First-principles data

- Ni1 Ti2 (111) surface (Fd-3m), top layer 3 Ti, then Ni and, on the other side, top layer Ni, then 3 Ti: r²SCAN mean surface energy 2.15 J/m², mean tensile surface stress averaged over directions 1.5 N/m
- Ag1 Cr8 Mn3 S16 (10-11) surface (R3m), top layer S (out of 3 S), then Cr, 3 S, S and Mn and, on the other side, top layer 2 S (out of 3 S), then S and Ag: r²SCAN mean surface energy 0.84 J/m², mean tensile surface stress averaged over directions 0.5 N/m
- Fe1 O6 Ru1 Sr2 (001) surface (C2/m), top layer a half layer of Fe, then O: r2SCAN+U mean surface energy 1.47 J/m², mean tensile surface stress averaged over directions -1.4 N/m
- ErRhSn (P-62m), (11-20) surface, ending in Er over 3 Rh and, on the other side, ending in 2 Er over Sn: r²SCAN mean surface energy 1.47 J/m², mean tensile surface stress averaged over directions 0.5 N/m
- Cu1 Hf1 Ni1 Pt1 (101) surface (I-4m2), top layer a half layer of Ni, then Cu and, on the other side, top layer a half layer of Ni, then Hf: r²SCAN mean surface energy 2.35 J/m², mean tensile surface stress averaged over directions 1.5 N/m
- As2 Fe1 Sc6 (11-20) surface (P-62m), top layer Sc, then 2 Sc and, on the other side, top layer 2 Sc, then FeAs2: r²SCAN mean surface energy 1.11 J/m², mean tensile surface stress averaged over directions 1.7 N/m
- Ca1 Cu2 F9 (01-11) surface (P321), top layer F, then 3 F and, on the other side, top layer F, then F and F: r²SCAN (remark: The work function lies outside the usual range, so it may be wrong; The electron affinity lies outside the usual range, so it may be wrong) mean surface energy 0.34 J/m², mean tensile surface stress averaged over directions 0.0 N/m
- In5 S8 (111) surface (F-43m), top layer a half layer of S, then In and, on the other side, top layer a half layer of S, then 3 In: r²SCAN mean surface energy 0.30 J/m², mean tensile surface stress averaged over directions 0.2 N/m
- Mg4ZrAg (P4/mmm), (001) surface, ending in Mg over Ag and, on the other side, ending in Mg over Zr: r²SCAN mean surface energy 0.77 J/m², mean tensile surface stress averaged over directions 0.4 N/m
- Al3 Co2 Fe1 (001) surface (P4/mmm), top layer Fe, then Al and, on the other side, top layer Al, then Co, Al and Co: r²SCAN mean surface energy 2.61 J/m², mean tensile surface stress averaged over directions 2.1 N/m
- Pd1 Sn3 Sr1 (001) surface (I4mm), top layer Sr, then Sn and, on the other side, top layer Pd, then 2 Sn: r²SCAN mean surface energy 0.76 J/m², mean tensile surface stress averaged over directions -0.2 N/m
- Al1 Lu3 O6 (10-11) surface (R-3), top layer a half layer of Lu, then O: r²SCAN mean surface energy 1.55 J/m², filled surface states above valence top 0.68 eV, empty surface states below conduction bottom 1.29 eV, mean tensile surface stress averaged over directions 1.7 N/m
- Mn11 Pd21 (001) surface (P4/mmm), top layer 4 Pd, then 4 Pd and Mn6Pd2 and, on the other side, top layer Mn5Pd3, then 4 Pd: r²SCAN mean surface energy 1.70 J/m², mean tensile surface stress averaged over directions 1.7 N/m
- Mn1 P4 Si4 (010) surface (P1), top layer Si, then P and, on the other side, top layer P, then Si: r²SCAN mean surface energy 1.37 J/m², mean tensile surface stress averaged over directions 2.7 N/m
- Al8 Fe4 Y1 (110) surface (I4/mmm), top layer 2 Fe, then 2 Al and, on the other side, top layer 2 Al, then 2 Al and YFe2: r²SCAN mean surface energy 1.98 J/m², mean tensile surface stress averaged over directions 0.8 N/m
- BaAg5 (P6/mmm), (10-10) surface, ending in half a plane of Ag over 2 Ag and, on the other side, ending in half a plane of Ag over BaAg: r²SCAN mean surface energy 0.76 J/m², mean tensile surface stress averaged over directions 0.5 N/m
- Ta2CrB2 (P4/mbm), (110) surface, ending in Ta over 2 Cr and, on the other side, ending in B over Ta2B2: r²SCAN mean surface energy 3.95 J/m², mean tensile surface stress averaged over directions 3.8 N/m
- As3 In5 S3 (010) surface (Pmm2), top layer InAs, then InAs and InS and, on the other side, top layer InAs, then InS: r2SCAN+rVV10 mean surface energy 0.67 J/m², mean tensile surface stress averaged over directions 0.3 N/m
- ordered Mg0.5Zn0.5SiP2 (001) surface (I-4), top layer a half layer of MgSi, then 2 P: r²SCAN mean surface energy 1.21 J/m², filled surface states above valence top 0.17 eV, empty surface states below conduction bottom 0.35 eV, mean tensile surface stress averaged over directions 1.6 N/m
- beta-niobium hemicarbide (0001) surface, top layer C, then 3 Nb and, on the other side, top layer 3 Nb, then 2 C: r²SCAN mean surface energy 3.28 J/m², mean tensile surface stress averaged over directions 1.6 N/m
- 57R-carborundum (10-14) surface (R3m), top layer Si (out of Si4C4), then C (out of SiC), Si (out of SiC), a half layer of Si4C4, 2 C (out of SiC2), 2 Si, C, Si, a half layer of C, SiC (out of Si2C) and Si and, on the other side, top layer Si (out of Si2C), then a half layer of C, Si (out of SiC2), C, a half layer of Si4C4, Si, SiC, C (out of SiC), Si (out of SiC), C, Si3C4 (out of Si4C4) and Si: r²SCAN mean surface energy 3.84 J/m², mean tensile surface stress averaged over directions -0.9 N/m; vs experiment: SiC (phase not stated): mean surface energy = 2.8 J/m² (ceramic)
- NaTb(SO4)2·H2O (10-10) surface (P3_121), top layer O, then 3 O and, on the other side, top layer O, then O and O: r²SCAN mean surface energy 0.39 J/m², filled surface states above valence top 0.41 eV, empty surface states below conduction bottom 0.39 eV, mean tensile surface stress averaged over directions 0.5 N/m
- C3 N1 Zr4 (210) surface (Pm-3m), top layer Zr2CN, then Zr2C2 and, on the other side, top layer Zr2C2, then Zr2CN: r²SCAN mean surface energy 2.46 J/m², mean tensile surface stress averaged over directions 1.0 N/m
- Hf1 Si1 V1 (101) surface (P4/nmm), top layer Hf, then Hf and, on the other side, top layer V, then 2 Si: r²SCAN mean surface energy 2.90 J/m², mean tensile surface stress averaged over directions 1.6 N/m
- orthorhombic germanium disulphide (011) surface, top layer S, then GeS and Ge and, on the other side, top layer S, then 2 S: r2SCAN+rVV10 mean surface energy 0.29 J/m², mean tensile surface stress averaged over directions -0.1 N/m
- Al2 Pd5 Y1 (001) surface (I4/mmm), top layer 2 Pd, then Al and, on the other side, top layer YPd, then 2 Pd: r²SCAN mean surface energy 1.62 J/m², mean tensile surface stress averaged over directions 1.4 N/m
- Ca1 O5 Sn2 (001) surface (P-1), top layer O, then Sn and, on the other side, top layer O, then O and Ca: r²SCAN mean surface energy 1.43 J/m², filled surface states above valence top 0.71 eV, mean tensile surface stress averaged over directions -0.3 N/m
- HfZrSbP (P63mc), (0001) surface, ending in Zr over P and, on the other side, ending in Sb over Hf: r²SCAN mean surface energy 2.03 J/m², mean tensile surface stress averaged over directions 3.6 N/m
- ordered Mg0.5Hg0.25Cd0.25S (110) surface (I-42m), top layer HgCdS2, then Mg2S2 and, on the other side, top layer Mg2S2, then HgCdS2: r²SCAN mean surface energy 0.51 J/m², filled surface states above valence top 0.25 eV, mean tensile surface stress averaged over directions 0.0 N/m
- Ga3 Mn1 Ni4 (10-11) surface (R-3m), top layer Mn, then Ni and, on the other side, top layer Ni, then Ga, Ni, Ga, Ni and Ga: r²SCAN mean surface energy 1.88 J/m², mean tensile surface stress averaged over directions 2.2 N/m
- In2 Pd4 Sr1 Y1 (10-10) surface (P-6m2), top layer SrPd2, then YPd2 and, on the other side, top layer 2 In, then YPd2: r²SCAN mean surface energy 1.15 J/m², mean tensile surface stress averaged over directions 0.9 N/m
- Co3 Ir1 Zr2 (0001) surface (R-3m), top layer a half layer of Zr, then Ir and, on the other side, top layer a half layer of Zr, then 3 Co: r²SCAN mean surface energy 2.39 J/m², mean tensile surface stress averaged over directions 2.6 N/m